Relaxed structures from a DFT study of these cases:
- an N dangling bond (backed by three Ga) with added F near the interface of Si3N4 on the polar faces of Al0.25Ga0.75N
- an N dangling bond (backed by three Ga) near the interface of Si3N4 on the polar faces of Al0.25Ga0.75N

They can include metastable forms and reference structures, such as a clean host or a free molecule. Learned potentials proposed many of the starting structures, and made any amorphous part.

A periodic cell (Al20FGa55H20N146Si50, charge -1, net moment 1 μB), relaxed in r2SCAN:
292
Lattice="11.4786 0 0 -0.4415 11.4701 0 -0.3003 -0.2072 23.7841" pbc="T T T"
N 10.207 1.19 0.461
N 0.087 6.617 0.556
N 9.183 4.387 0.692
N 7 1.973 0.795
N 3.839 2.706 0.836
N 0.762 3.518 0.841
N 6.107 5.021 0.765
N 2.152 8.888 0.834
N 10.596 9.675 0.806
N 4.319 11.072 0.77
N 5.27 8.028 0.895
N 1.655 0.412 0.952
N 3.126 5.793 0.962
N 7.507 10.399 0.977
N 8.381 7.342 1.121
Ga 8.757 2.482 1.227
Al 0.415 1.672 1.339
Ga 10.204 7.852 1.306
Al 9.28 10.953 1.3
Ga 6.568 0.249 1.373
Ga 3.381 0.885 1.433
Ga 5.697 3.182 1.387
Ga 10.96 4.868 1.397
Ga 7.847 5.54 1.45
Al 4.791 6.259 1.442
Ga 1.82 7.04 1.375
Al 0.863 10.179 1.396
Ga 2.589 4.087 1.454
Ga 7.017 8.613 1.498
Ga 3.931 9.319 1.477
N 8.806 2.502 3.25
N 9.249 10.93 3.226
N 6.547 0.189 3.342
N 0.371 1.747 3.265
N 10.978 4.836 3.315
N 10.134 7.838 3.296
N 0.88 10.067 3.315
N 3.508 0.945 3.383
N 5.671 3.311 3.354
N 2.588 4.047 3.407
N 7.835 5.521 3.388
N 4.843 6.32 3.372
N 1.755 7.104 3.376
N 6.96 8.607 3.434
N 3.914 9.309 3.409
Ga 1.698 0.437 3.904
Ga 10.111 1.232 3.934
Ga 7.01 1.998 3.906
Al 3.06 5.82 3.916
Ga 8.348 7.333 3.949
Ga 10.566 9.644 3.921
Ga 7.472 10.423 3.948
Ga 3.916 2.744 3.982
Ga 0.816 3.509 3.96
Ga 9.217 4.27 3.95
Al 6.098 5.043 3.975
Ga -0.014 6.598 3.989
Al 5.234 8.07 4.001
Al 2.155 8.849 3.987
Ga 4.367 11.133 4.015
N 3.01 5.837 5.848
N 1.703 0.453 5.886
N 10.108 1.22 5.892
N 6.997 1.948 5.891
N 3.905 2.743 5.929
N 0.785 3.537 5.92
N 9.264 4.291 5.904
N 6.114 5.034 5.862
N -0.019 6.55 5.944
N 8.347 7.353 5.9
N 5.203 8.123 5.886
N 2.176 8.847 5.893
N 10.548 9.646 5.878
N 7.434 10.448 5.91
N 4.382 11.122 5.975
Al 6.559 0.205 6.521
Ga 8.769 2.49 6.506
Ga 5.68 3.248 6.528
Ga 2.579 4.045 6.519
Al 10.993 4.794 6.521
Ga 7.884 5.552 6.488
Ga 4.784 6.314 6.514
Al 1.732 7.09 6.488
Ga 10.122 7.867 6.523
Ga 6.99 8.636 6.493
Al 3.905 9.36 6.516
Ga 0.842 10.139 6.544
Ga 9.221 10.909 6.535
Ga 3.464 0.955 6.554
Ga 0.395 1.73 6.553
N 6.543 0.211 8.429
N 10.998 4.786 8.419
N 7.832 5.55 8.429
N 1.732 7.093 8.38
N 6.951 8.621 8.442
N 3.927 9.325 8.409
N 3.427 0.997 8.521
N 0.423 1.696 8.528
N 8.762 2.498 8.452
N 5.636 3.279 8.49
N 2.616 4.003 8.483
N 4.833 6.312 8.476
N 10.112 7.907 8.47
N 0.852 10.187 8.52
N 9.217 10.909 8.491
Ga 9.204 4.308 9.028
Al 6.113 5.029 9.048
Ga -0.034 6.599 9.027
Ga 8.32 7.356 9.012
Al 5.227 8.088 9.027
Ga 10.092 1.231 9.109
Ga 6.986 1.994 9.09
Al 3.903 2.753 9.101
Ga 0.846 3.513 9.133
Ga 3.025 5.811 9.09
Ga 2.158 8.854 9.114
Ga 7.433 10.403 9.081
Ga 4.314 11.13 9.06
Al 1.722 0.448 9.167
Ga 10.564 9.688 9.19
N 6.129 5.001 10.943
N 8.343 7.38 10.922
N 5.21 8.088 10.914
N 3.901 2.764 11.001
N 9.195 4.313 10.952
N 2.963 5.841 11.037
N -0.018 6.641 10.951
N 7.43 10.411 11.045
N 4.262 11.048 11.001
N 1.685 0.45 11.09
N 10.068 1.294 11.054
N 7.04 1.982 11.062
N 0.816 3.494 11.133
N 2.178 8.806 11.084
N 10.557 9.753 11.211
Ga 10.966 4.867 11.537
Ga 6.463 0.169 11.588
Al 8.787 2.58 11.583
Ga 5.668 3.23 11.633
Ga 7.861 5.621 11.588
Ga 4.783 6.273 11.556
Ga 10.097 7.898 11.61
Ga 6.983 8.594 11.565
Al 3.927 9.268 11.609
Ga 3.472 0.966 11.709
Al 0.352 1.704 11.655
Al 1.667 7.07 11.684
Ga 2.6 4.057 11.787
Ga 9.129 11.025 11.762
Ga 0.94 10.116 11.882
H 0.23 1.501 13.23
H 3.689 1.119 13.284
N 6.085 0.024 13.416
N 8.942 2.949 13.388
N 10.787 5.207 13.462
N 8.069 5.773 13.503
N 4.998 6.116 13.452
N 9.984 7.821 13.501
N 6.972 8.281 13.45
N 1.383 7.154 13.553
N 4.045 8.701 13.556
N 5.56 3.151 13.728
N 2.931 4.291 13.66
N 9.017 -0.001 13.804
N 1.547 9.831 13.832
H 6.531 3.406 13.948
H -0.027 4.537 13.886
Si 9.143 4.569 13.944
Si 8.389 7.42 14.021
Si 5.478 7.625 14.046
H 4.248 9.633 13.956
Si -0.224 6.849 14.136
Si 4.534 4.668 14.214
H 0.435 2.644 14.312
Si 2.368 8.347 14.326
H 9.309 10.971 14.366
Si 5.599 1.353 14.454
Si 6.947 11.193 14.482
Si 8.836 1.727 14.572
N 0.535 3.393 15.009
N 7.254 1.394 15.14
Si 2.151 3.915 15.129
Si 0.861 10.588 15.138
N 1.499 0.793 15.388
N 9.191 4.321 15.61
N 10.639 10.636 15.571
N 3.345 2.745 15.701
N 8.455 7.865 15.725
N 4.642 0.475 15.76
N 10.086 1.836 15.776
N 5.674 7.664 15.753
N 6.567 10.184 15.775
N 4.68 4.848 15.942
N -0.399 6.81 15.886
Si 10.605 3.459 16.044
N 2.793 8.047 16.008
Si 3.001 1.183 16.139
Si -0.121 0.798 16.163
H 9.022 5.107 16.225
N 1.923 5.266 16.259
Si 7.022 8.6 16.296
Si 4.513 3.356 16.834
Si 9.79 7.599 16.788
Si 4.358 7.936 16.752
N 1.252 10.006 16.77
Si 5.251 10.873 16.775
H 6.413 2.09 16.926
Si 0.47 5.764 17.035
Si 3.419 5.407 17.063
Si -0.396 10.192 17.207
N 4.223 9.587 17.376
N 11.059 4.215 17.48
Si 2.49 9.165 17.468
N 5.675 2.384 17.571
H 6.816 6.056 17.699
N 2.584 1.356 17.788
N -0.147 0.329 17.883
N 10.264 8.917 17.856
N 6.825 0.141 18.013
N 9.393 6.432 17.961
N 4.044 6.711 17.955
N 7.054 8.796 17.997
N 3.472 4.01 18.051
H 2.028 0.62 18.196
N 0.573 6.75 18.474
H 8.696 2.159 18.582
Si 7.915 6.027 18.68
Si 7.351 10.384 18.721
Si 2.659 2.735 18.796
Si 10.041 3.902 18.921
Si 5.885 1.29 19.002
N 9.629 2.22 18.98
N 8.342 4.449 19.212
N 2.092 8.852 19.198
Si 10.34 0.693 19.286
Si 10.525 6.53 19.29
N 8.947 10.699 19.341
Si 6.489 8.154 19.569
Si 10.031 9.271 19.599
Si 4.272 6.297 19.688
N 4.957 -0.054 19.796
N 1.292 3.028 19.827
Si 1.589 7.271 19.805
N 3.804 2.3 19.973
N 5.409 4.905 20.021
N 10.922 4.973 19.952
N 2.561 5.868 20.126
N 7.476 6.909 20.092
N 4.877 7.952 20.117
N 6.389 2.482 20.218
N 6.618 9.792 20.161
Si 7.101 4.054 20.304
N 9.83 7.739 20.26
N 2.124 0.318 20.362
Si 1.693 10.061 20.446
Si 1.121 4.657 20.471
N -0.051 9.887 20.473
Si 3.756 0.738 20.65
Si 4.884 3.37 20.613
Si 4.784 9.754 20.656
Si 1.114 1.595 20.909
N 10.974 0.95 20.997
H -0.409 10.676 21.022
N 0.709 7.373 21.425
H 0.132 8.214 21.376
Si 8.541 7.418 21.532
N 3.131 9.883 21.532
Si 7.299 10.242 21.727
N 8.313 0.456 21.939
N 7.343 4.301 22.04
N 8.476 9.097 22.047
H 7.504 1.054 22.131
N 0.81 4.829 22.191
N 5.542 10.192 22.243
N 4.053 0.934 22.33
N 4.512 3.613 22.274
N 9.595 6.026 22.268
Si 9.793 1.303 22.351
N 1.66 2.285 22.4
N 10.12 3.061 22.389
H 5.242 6.069 22.386
Si -0.148 6.232 22.502
F 7.287 6.991 22.612
Si 8.962 4.433 22.697
Si 5.751 4.758 22.787
Si 4.053 10.827 22.8
Si 3.418 2.404 22.896
Si 0.377 3.356 22.897
H 1.92 8.654 23.596
H 10.181 9.453 23.564
H 5.015 7.856 23.657
H 7.142 10.022 23.762

A periodic cell (Al20FGa55H20N146Si50, net moment 2 μB), relaxed in r2SCAN:
292
Lattice="11.4786 0 0 -0.4415 11.4701 0 -0.3003 -0.2072 23.7841" pbc="T T T"
N 10.208 1.19 0.46
N 0.082 6.622 0.55
N 9.18 4.386 0.696
N 6.999 1.971 0.784
N 3.841 2.704 0.833
N 0.761 3.518 0.842
N 6.104 5.017 0.765
N 2.152 8.888 0.838
N 10.597 9.676 0.816
N 4.318 11.069 0.769
N 1.656 0.412 0.941
N 3.125 5.792 0.945
N 5.271 8.027 0.899
N 7.508 10.398 0.982
N 8.381 7.342 1.127
Ga 8.751 2.478 1.24
Al 0.419 1.669 1.345
Ga 10.206 7.858 1.327
Al 9.28 10.953 1.312
Ga 6.569 0.249 1.38
Ga 3.379 0.884 1.439
Ga 5.699 3.176 1.395
Ga 10.959 4.864 1.407
Al 4.787 6.258 1.446
Ga 1.823 7.038 1.379
Al 0.865 10.182 1.405
Ga 2.593 4.088 1.458
Ga 7.842 5.538 1.46
Ga 7.013 8.614 1.514
Ga 3.932 9.318 1.487
N 9.249 10.931 3.231
N 6.547 0.19 3.343
N 0.372 1.746 3.265
N 8.805 2.501 3.251
N 10.977 4.837 3.317
N 10.133 7.839 3.303
N 0.88 10.069 3.318
N 3.507 0.945 3.383
N 5.672 3.31 3.355
N 2.589 4.048 3.406
N 7.834 5.521 3.39
N 4.84 6.318 3.371
N 1.755 7.104 3.373
N 6.96 8.607 3.441
N 3.914 9.31 3.413
Ga 1.699 0.438 3.915
Ga 10.113 1.233 3.94
Ga 7.009 1.996 3.916
Al 3.059 5.82 3.925
Ga 10.567 9.648 3.93
Ga 3.915 2.744 3.987
Ga 0.818 3.508 3.965
Ga 9.216 4.27 3.957
Al 6.095 5.042 3.98
Ga -0.012 6.597 3.996
Ga 8.347 7.333 3.961
Al 5.232 8.069 4.008
Al 2.155 8.849 3.992
Ga 7.472 10.424 3.956
Ga 4.367 11.133 4.021
N 1.704 0.454 5.89
N 10.108 1.222 5.894
N 6.997 1.949 5.894
N 3.905 2.744 5.93
N 0.785 3.537 5.921
N 9.264 4.291 5.906
N 6.113 5.035 5.864
N 3.009 5.838 5.851
N -0.018 6.551 5.946
N 8.347 7.354 5.905
N 5.203 8.123 5.889
N 2.176 8.847 5.896
N 10.549 9.647 5.882
N 7.434 10.449 5.913
N 4.382 11.123 5.977
Al 6.559 0.206 6.526
Ga 8.769 2.491 6.511
Ga 5.68 3.249 6.532
Ga 2.579 4.045 6.522
Al 10.993 4.795 6.524
Ga 7.884 5.553 6.493
Ga 4.784 6.315 6.518
Al 1.732 7.091 6.493
Ga 10.122 7.867 6.528
Ga 6.989 8.637 6.497
Al 3.905 9.36 6.519
Ga 0.843 10.14 6.549
Ga 9.221 10.91 6.539
Ga 3.464 0.957 6.558
Ga 0.395 1.731 6.558
N 6.543 0.212 8.432
N 10.998 4.788 8.421
N 7.833 5.551 8.431
N 1.732 7.095 8.383
N 6.952 8.622 8.444
N 3.928 9.326 8.411
N 3.428 0.998 8.523
N 0.424 1.697 8.531
N 8.763 2.499 8.454
N 5.637 3.28 8.492
N 2.616 4.004 8.485
N 4.833 6.314 8.478
N 10.112 7.908 8.472
N 0.853 10.189 8.524
N 9.218 10.911 8.493
Ga 9.205 4.309 9.029
Al 6.113 5.03 9.048
Ga -0.034 6.601 9.028
Ga 8.32 7.357 9.014
Al 5.228 8.089 9.028
Ga 10.093 1.233 9.109
Ga 6.986 1.995 9.091
Al 3.903 2.754 9.101
Ga 0.846 3.514 9.133
Ga 3.026 5.812 9.09
Ga 2.16 8.855 9.114
Ga 7.434 10.404 9.081
Ga 4.314 11.132 9.06
Al 1.724 0.451 9.169
Ga 10.565 9.69 9.188
N 6.13 5.003 10.944
N 8.344 7.382 10.924
N 5.212 8.09 10.917
N 3.902 2.767 11.002
N 9.195 4.314 10.954
N 2.964 5.843 11.038
N -0.017 6.643 10.953
N 7.432 10.411 11.044
N 4.262 11.05 11.001
N 1.689 0.455 11.098
N 10.07 1.296 11.055
N 7.04 1.983 11.064
N 0.816 3.496 11.134
N 2.179 8.807 11.085
N 10.559 9.755 11.21
Ga 10.966 4.869 11.53
Ga 6.465 0.169 11.582
Al 8.788 2.58 11.58
Ga 5.67 3.233 11.629
Ga 7.861 5.622 11.583
Ga 4.783 6.275 11.553
Ga 10.097 7.902 11.605
Ga 6.984 8.597 11.565
Al 3.928 9.27 11.606
Ga 3.479 0.97 11.707
Al 0.353 1.708 11.656
Al 1.669 7.071 11.68
Ga 2.6 4.059 11.78
Ga 9.131 11.026 11.753
Ga 0.941 10.118 11.872
H 0.228 1.511 13.234
H 3.734 1.135 13.289
N 6.081 0.013 13.411
N 8.943 2.949 13.388
N 10.786 5.208 13.46
N 8.068 5.774 13.502
N 4.997 6.117 13.452
N 9.984 7.825 13.5
N 6.974 8.285 13.455
N 1.385 7.153 13.553
N 4.048 8.7 13.558
N 5.559 3.153 13.725
N 2.932 4.288 13.657
N 9.012 0.003 13.803
N 1.553 9.832 13.828
H 6.529 3.405 13.95
H -0.025 4.54 13.879
Si 9.141 4.569 13.937
Si 8.389 7.418 14.013
Si 5.48 7.624 14.043
H 4.251 9.635 13.951
Si -0.223 6.85 14.123
Si 4.535 4.667 14.207
H 0.427 2.649 14.302
Si 2.372 8.348 14.318
Si 5.582 1.349 14.431
H 9.303 10.972 14.359
Si 6.942 11.196 14.473
Si 8.826 1.726 14.567
N 0.532 3.389 15.01
N 7.242 1.395 15.132
Si 2.151 3.909 15.119
Si 0.863 10.592 15.125
N 1.497 0.796 15.383
N 9.188 4.323 15.607
N 10.639 10.638 15.565
N 3.342 2.747 15.704
N 8.457 7.859 15.727
N 4.635 0.472 15.755
N 10.076 1.836 15.781
N 5.68 7.661 15.756
N 6.568 10.189 15.773
N 4.681 4.85 15.94
N -0.4 6.807 15.881
Si 10.599 3.457 16.035
N 2.795 8.048 16.008
Si 2.999 1.183 16.133
Si -0.123 0.803 16.151
H 9.024 5.118 16.209
N 1.924 5.262 16.251
Si 7.025 8.607 16.283
Si 4.361 7.935 16.747
Si 4.513 3.359 16.828
Si 9.795 7.596 16.775
N 1.253 10.008 16.764
Si 5.245 10.877 16.76
H 6.404 2.086 16.916
Si 0.473 5.756 17.011
Si 3.42 5.407 17.054
Si -0.391 10.199 17.19
Si 2.497 9.17 17.449
N 4.229 9.585 17.377
N 11.055 4.216 17.475
N 5.673 2.387 17.567
N 2.576 1.353 17.783
H 6.802 6.087 17.75
N 10.268 8.92 17.849
N -0.148 0.328 17.88
N 6.815 0.15 18.006
N 9.407 6.448 17.979
N 4.04 6.711 17.955
N 7.076 8.812 17.99
N 3.474 4.015 18.054
H 2.006 0.624 18.184
H 8.724 2.149 18.516
N 0.58 6.742 18.456
Si 7.938 6.014 18.682
Si 7.346 10.409 18.71
Si 2.663 2.732 18.786
Si 10.053 3.892 18.916
Si 5.869 1.293 18.994
N 9.626 2.219 18.98
N 8.352 4.449 19.223
N 2.093 8.851 19.187
Si 10.35 0.704 19.287
Si 10.563 6.497 19.285
N 8.946 10.711 19.335
Si 6.515 8.194 19.549
Si 10.022 9.314 19.548
Si 4.288 6.289 19.676
N 4.951 -0.068 19.793
N 1.304 3.025 19.832
Si 1.599 7.267 19.767
N 3.825 2.289 19.949
N 5.437 4.912 20.016
N 10.93 4.958 19.957
N 2.568 5.879 20.139
N 7.589 6.992 20.091
N 4.923 7.931 20.114
N 6.392 2.47 20.217
N 9.782 7.741 20.249
N 6.632 9.811 20.161
Si 7.116 4.021 20.312
N 2.118 0.307 20.361
Si 1.702 10.053 20.439
Si 1.135 4.649 20.483
N -0.066 9.855 20.472
Si 3.755 0.734 20.643
Si 4.89 3.37 20.604
Si 4.79 9.758 20.656
Si 1.113 1.589 20.915
N 10.974 0.942 20.998
H -0.433 10.626 21.046
N 0.596 7.345 21.336
H 0.121 8.248 21.357
N 3.13 9.859 21.528
Si 8.51 7.418 21.637
Si 7.295 10.248 21.741
N 8.314 0.453 21.946
N 7.34 4.298 22.039
N 8.463 9.093 22.083
H 7.507 1.046 22.158
N 0.799 4.836 22.194
N 5.54 10.188 22.24
N 4.045 0.924 22.322
N 4.505 3.606 22.26
N 9.568 6.033 22.28
Si 9.793 1.3 22.367
N 1.66 2.288 22.398
N 10.118 3.062 22.385
H 5.22 6.051 22.381
Si -0.175 6.223 22.516
F 7.229 6.978 22.621
Si 8.95 4.418 22.711
Si 5.737 4.748 22.793
Si 4.05 10.822 22.806
Si 3.417 2.396 22.898
Si 0.376 3.356 22.904
H 1.931 8.669 23.601
H 10.188 9.457 23.575
H 5.014 7.859 23.661
H 7.152 10.01 23.77

A periodic cell (Al20FGa55H20N146Si50), relaxed in r2SCAN:
292
Lattice="11.4786 0 0 -0.4415 11.4701 0 -0.3003 -0.2072 23.7841" pbc="T T T"
N 10.189 1.202 0.457
N 0.057 6.62 0.532
N 9.169 4.414 0.681
N 6.982 1.98 0.787
N 3.824 2.709 0.832
N 0.748 3.521 0.832
N 6.082 5.016 0.778
N 2.117 8.893 0.826
N 10.551 9.678 0.781
N 4.301 11.075 0.768
N 1.627 0.412 0.934
N 5.229 8.037 0.915
N 3.099 5.799 0.95
N 8.241 7.319 0.986
N 7.457 10.405 0.978
Ga 8.74 2.485 1.226
Ga 10.149 7.849 1.24
Al 0.397 1.675 1.339
Al 9.237 10.962 1.284
Ga 6.532 0.272 1.406
Ga 3.351 0.886 1.425
Ga 5.671 3.177 1.398
Ga 10.949 4.865 1.396
Ga 1.793 7.045 1.373
Al 0.827 10.181 1.388
Ga 2.573 4.09 1.454
Ga 7.809 5.478 1.518
Al 4.759 6.261 1.455
Ga 3.885 9.331 1.486
Ga 6.938 8.656 1.569
N 8.781 2.506 3.244
N 10.061 7.824 3.222
N 9.211 10.931 3.208
N 0.347 1.747 3.258
N 10.953 4.834 3.308
N 0.841 10.063 3.302
N 6.517 0.197 3.358
N 3.478 0.943 3.374
N 5.647 3.31 3.358
N 2.565 4.048 3.401
N 7.808 5.516 3.418
N 4.814 6.32 3.377
N 1.719 7.106 3.366
N 3.882 9.313 3.412
N 6.93 8.61 3.465
Ga 1.669 0.433 3.905
Ga 10.088 1.231 3.929
Ga 6.987 2.004 3.923
Al 3.026 5.821 3.922
Ga 10.524 9.634 3.896
Ga 3.888 2.741 3.986
Ga 0.796 3.508 3.961
Ga 9.202 4.262 3.967
Al 6.061 5.039 3.994
Ga -0.057 6.604 3.968
Ga 8.313 7.33 3.977
Al 5.194 8.07 4.019
Al 2.12 8.85 3.987
Ga 7.446 10.436 3.968
Ga 4.333 11.136 4.026
N 2.985 5.837 5.846
N 1.68 0.451 5.88
N 10.087 1.217 5.883
N 6.978 1.95 5.896
N 3.883 2.741 5.927
N 0.764 3.537 5.915
N 9.245 4.288 5.909
N 6.089 5.033 5.872
N -0.048 6.555 5.922
N 8.324 7.352 5.908
N 5.177 8.122 5.895
N 2.151 8.847 5.888
N 10.52 9.638 5.854
N 7.412 10.45 5.917
N 4.359 11.122 5.978
Al 6.536 0.207 6.529
Ga 8.752 2.486 6.513
Ga 5.657 3.246 6.537
Ga 2.558 4.043 6.521
Al 10.974 4.796 6.519
Ga 7.862 5.547 6.497
Ga 4.758 6.313 6.523
Al 1.706 7.09 6.482
Ga 10.101 7.867 6.527
Ga 6.965 8.637 6.502
Al 3.879 9.361 6.521
Ga 0.815 10.137 6.537
Ga 9.203 10.906 6.534
Ga 3.44 0.954 6.558
Ga 0.374 1.73 6.552
N 6.528 0.21 8.431
N 10.986 4.787 8.414
N 7.819 5.548 8.431
N 1.716 7.091 8.373
N 6.937 8.62 8.444
N 3.912 9.325 8.41
N 3.413 0.995 8.521
N 0.409 1.695 8.523
N 8.75 2.495 8.453
N 5.623 3.276 8.492
N 2.603 4.001 8.481
N 4.818 6.311 8.478
N 10.098 7.906 8.466
N 0.835 10.186 8.511
N 9.206 10.908 8.485
Ga 9.193 4.307 9.027
Ga -0.047 6.599 9.026
Ga 8.307 7.354 9.013
Al 5.213 8.087 9.028
Ga 10.081 1.229 9.108
Ga 6.974 1.992 9.093
Al 3.89 2.75 9.102
Ga 0.834 3.512 9.131
Al 6.099 5.027 9.05
Ga 3.01 5.81 9.089
Ga 2.144 8.853 9.108
Ga 7.421 10.403 9.081
Ga 4.301 11.129 9.064
Al 1.709 0.447 9.164
Ga 10.551 9.688 9.187
N 9.19 4.311 10.949
N 6.123 4.998 10.943
N -0.022 6.64 10.947
N 8.339 7.378 10.92
N 5.206 8.086 10.914
N 3.896 2.761 11
N 2.959 5.84 11.035
N 7.426 10.409 11.041
N 4.258 11.047 11.004
N 1.68 0.45 11.088
N 10.063 1.293 11.051
N 7.035 1.978 11.062
N 0.813 3.492 11.13
N 2.174 8.804 11.076
N 10.553 9.752 11.204
Ga 10.962 4.865 11.527
Ga 6.46 0.165 11.589
Al 8.782 2.578 11.578
Ga 5.664 3.226 11.63
Ga 7.855 5.618 11.583
Ga 4.778 6.272 11.555
Ga 10.093 7.898 11.601
Ga 6.979 8.594 11.561
Al 3.923 9.266 11.605
Ga 3.468 0.965 11.71
Al 0.347 1.704 11.652
Al 1.665 7.069 11.676
Ga 2.6 4.055 11.782
Ga 9.126 11.023 11.757
Ga 0.939 10.114 11.868
H 0.224 1.508 13.23
H 3.705 1.119 13.285
N 6.095 0.013 13.421
N 8.942 2.948 13.383
N 6.979 8.286 13.448
N 10.791 5.204 13.453
N 8.072 5.773 13.498
N 5.006 6.115 13.451
N 1.392 7.153 13.547
N 9.99 7.82 13.494
N 4.056 8.697 13.553
N 5.576 3.145 13.724
N 2.952 4.28 13.653
N 9.025 -0.002 13.799
N 1.571 9.833 13.811
H 6.549 3.398 13.934
H -0.018 4.539 13.872
Si 9.145 4.569 13.936
H 4.258 9.632 13.947
Si 8.394 7.419 14.008
Si 5.489 7.624 14.043
Si -0.216 6.846 14.118
Si 4.555 4.662 14.209
H 0.444 2.658 14.295
Si 2.381 8.347 14.315
Si 5.612 1.349 14.449
H 9.325 10.974 14.353
Si 6.96 11.185 14.482
Si 8.843 1.724 14.564
N 0.552 3.396 15.004
N 7.265 1.388 15.142
Si 2.174 3.905 15.118
Si 0.897 10.61 15.106
N 1.531 0.813 15.369
N 10.672 10.658 15.53
N 9.2 4.325 15.604
N 3.374 2.747 15.704
N 8.466 7.86 15.716
N 4.662 0.473 15.766
N 10.098 1.844 15.765
N 5.691 7.661 15.754
N 6.592 10.181 15.787
N 4.713 4.846 15.939
N -0.383 6.8 15.87
Si 10.616 3.466 16.03
N 2.808 8.053 16.004
Si -0.095 0.818 16.131
Si 3.027 1.185 16.137
H 9.034 5.117 16.212
N 1.955 5.261 16.241
Si 7.038 8.593 16.298
Si 4.373 7.937 16.747
N 1.285 10.03 16.747
Si 4.544 3.356 16.834
Si 9.807 7.595 16.756
Si 5.271 10.873 16.775
H 6.433 2.081 16.923
Si 0.507 5.761 17.002
Si 3.447 5.404 17.051
Si -0.365 10.21 17.153
Si 2.511 9.175 17.449
N 4.247 9.585 17.381
N 11.077 4.222 17.467
N 5.705 2.382 17.577
N 2.603 1.358 17.786
H 6.809 6.09 17.767
N 10.302 8.929 17.797
N -0.134 0.333 17.856
N 6.854 0.135 18.021
N 9.403 6.446 17.953
N 4.059 6.711 17.951
N 7.093 8.777 18.011
N 3.499 4.014 18.05
H 2.039 0.624 18.189
N 0.623 6.755 18.437
H 8.744 2.161 18.504
Si 7.944 6.029 18.702
Si 7.379 10.376 18.722
Si 2.68 2.739 18.787
Si 10.069 3.904 18.91
Si 5.92 1.29 19.004
N 9.646 2.224 18.97
N 8.368 4.454 19.222
Si 10.587 6.521 19.225
N 2.115 8.86 19.187
Si 10.364 0.702 19.265
N 8.983 10.692 19.34
Si 10.113 9.31 19.508
Si 6.52 8.149 19.586
Si 4.289 6.291 19.674
N 4.985 -0.049 19.805
N 1.31 3.035 19.819
Si 1.621 7.278 19.79
N 10.95 4.987 19.933
N 3.821 2.312 19.974
N 5.435 4.914 20.019
N 2.58 5.869 20.126
N 4.908 7.938 20.122
N 6.408 2.487 20.23
N 7.527 6.912 20.157
N 9.939 7.776 20.172
N 6.644 9.786 20.166
Si 7.117 4.054 20.304
N 2.15 0.329 20.362
Si 1.726 10.074 20.433
Si 1.146 4.662 20.463
N -0.018 9.907 20.452
Si 3.781 0.752 20.648
Si 4.901 3.381 20.611
Si 4.801 9.755 20.653
Si 1.132 1.605 20.902
N 10.988 0.961 20.988
H -0.38 10.71 20.98
N 0.737 7.383 21.42
Si 8.743 7.453 21.361
H 0.186 8.242 21.377
N 3.153 9.885 21.525
Si 7.307 10.183 21.74
N 8.346 0.386 21.961
N 7.348 4.336 22.039
N 8.393 8.948 22.088
H 7.531 0.955 22.211
N 0.805 4.835 22.18
N 9.586 6.062 22.222
N 4.075 0.945 22.329
Si 9.802 1.3 22.348
N 4.514 3.639 22.27
N 5.557 10.173 22.255
N 1.669 2.298 22.393
N 10.113 3.071 22.378
H 5.37 6.112 22.385
Si -0.133 6.246 22.488
Si 8.959 4.447 22.686
Si 5.758 4.757 22.8
Si 4.063 10.832 22.801
Si 3.423 2.413 22.892
Si 0.378 3.362 22.89
F 7.372 6.936 23.406
H 10.168 9.472 23.539
H 1.896 8.658 23.588
H 4.977 7.879 23.678
H 6.953 10.06 23.78
